We ran PBE0-D3(BJ)//ωB97X-D3(BJ) on the gas-phase dissociative ionization e⁻ + CuCl(NCMe) → CuCl + MeCN⁺ + 2 e⁻ (NCMe: acetonitrile) (remark: not checked against measurements) and found that its thermodynamic energy threshold E_thr at 0 K is 13.59 eV. We ran CCSD(T)//ωB97X-D3(BJ) on the gas-phase electron-impact dissociative ionization RuO2I + e⁻ → I⁺ + RuO2 + 2e⁻ (remark: not checked against measurements; some of this molecule's thresholds have a large triples correction; includes a large, rough spin-orbit shift) and found that its thermodynamic energy threshold E_thr at 0 K is 12.54 eV. When the gas-phase dissociative ionization e⁻ + Hf(NEt2)3 → Hf(NEt2)2 + NEt2⁺ (rearranged) + 2 e⁻ is calculated with PBE0-D3(BJ)//ωB97X-D3(BJ) (remark: not checked against measurements), the thermodynamic energy threshold E_thr at 0 K is 9.12 eV. When the gas-phase ion-pair formation e⁻ + TiCl3(OEt) → TiCl2(OEt)⁺ + Cl⁻ + e⁻ is calculated with PBE0-D3(BJ)//ωB97X-D3(BJ) (remark: not checked against measurements), the thermodynamic energy threshold E_thr at 0 K is 8.48 eV. We ran ωB97M-V//ωB97X-D3(BJ) on the gas-phase dissociative ionization e⁻ + TiF(OH) → Ti(OH)⁺ + F + 2 e⁻ (remark: not checked against measurements) and found that its thermodynamic energy threshold E_thr at 0 K is 12.91 eV. When the gas-phase dissociative ionization e⁻ + MoCl3(NCMe) → MoCl2(NCMe)⁺ (rearranged) + Cl + 2 e⁻ (NCMe: acetonitrile) is calculated with r²SCAN-D4//ωB97X-D3(BJ) (remark: not checked against measurements), the thermodynamic energy threshold E_thr at 0 K is 10.53 eV. We ran B2GP-PLYP-D3(BJ)//ωB97X-D3(BJ) on the electron-induced heterolytic cleavage GeHI2 → GeI2⁺ + H⁻ in the gas phase (remark: not checked against measurements) and found that its thermodynamic energy threshold E_thr at 0 K is 9.78 eV. We ran CCSD(T)//ωB97X-D3(BJ) on the gas-phase dissociative ionization e⁻ + Co(CO)(NO)(OH2) → Co(NO)(OH2)⁺ + CO + 2 e⁻ (remark: not checked against measurements; some of this molecule's thresholds have a large triples correction; a ground state's spin is unsure) and found that its thermodynamic energy threshold E_thr at 0 K is 7.79 eV. We ran CCSD(T)//ωB97X-D3(BJ) on the reaction CHCl2Br(g) + e⁻ → CHClBr(g) + Cl⁻(g) (remark: not checked against measurements) and found that its thermodynamic energy threshold E_thr at 0 K is -0.38 eV. We ran B2GP-PLYP-D3(BJ)//ωB97X-D3(BJ) on dissociative electron attachment to gas-phase GaH2(PH3) producing GaH2⁻ and PH3 (remark: not checked against measurements) and found that its thermodynamic energy threshold E_thr at 0 K is -0.57 eV. When the gas-phase dissociative ionization e⁻ + Zr(OMe)4(CO) → Zr(OMe)3(CO) + OCH3⁺ (rearranged) + 2 e⁻ is calculated with r²SCAN-D4//ωB97X-D3(BJ) (remark: not checked against measurements), the thermodynamic energy threshold E_thr at 0 K is 11.38 eV. We ran r²SCAN-D4//ωB97X-D3(BJ) on the gas-phase dissociative ionization e⁻ + Hf(OiPr)3 → Hf(OiPr)2⁺ + OiPr + 2 e⁻ (remark: not checked against measurements) and found that its thermodynamic energy threshold E_thr at 0 K is 10.80 eV.